## adsorbed Si(CH3)2(OC(CH3)(CHC(CH3)(O))) species on the (111) facet of Ni
rev-vdW-DF2 results
shortest interfacial C–Ni bond, adsorbate C to surface Ni: 2.00 Å
shortest interfacial O–Ni bond, adsorbate O to surface Ni: 1.98 Å
shortest interfacial Si–Ni bond, adsorbate Si to surface Ni: 2.25 Å
maximum C–C bond distance in the adsorbate: 1.51 Å
r_max(C–O), adsorbate-internal bonds: 1.37 Å
intramolecular O–Si bond length of the adsorbed species: 1.73 Å

## CH3NC(CH3)NC adsorbed on the Al/Ni-terminated NiAl(110) surface
rev-vdW-DF2 results
shortest interfacial C–Ni bond, adsorbate C to surface Ni: 1.93 Å
shortest interfacial C–Al bond, adsorbate C to surface Al: 2.13 Å
shortest interfacial N–Al bond, adsorbate N to surface Al: 1.95 Å
r_max(C–N), adsorbate-internal bonds: 1.46 Å
length of the C–C bond in the adsorbed state: 1.50 Å

## SiCl3CH2CHCH2 adsorbed on Ni-terminated δ-Ni2Si(100) (axes b < a < c)
rev-vdW-DF2 results
shortest interfacial C–Ni bond, adsorbate C to surface Ni: 2.05 Å
shortest interfacial Cl–Ni bond, adsorbate Cl to surface Ni: 2.30 Å
maximum C–C bond distance in the adsorbate: 1.52 Å
intramolecular C–Si bond length of the adsorbed species: 1.86 Å
r_max(Si–Cl), adsorbate-internal bonds: 2.10 Å